Calculated properties

Calculations on PtS2 on WSSe with r2SCAN+rVV10 yield an E_bind of 16.50 meV/Å², an interlayer distance of 3.467 angstrom and an interface dipole of 0.12 eV.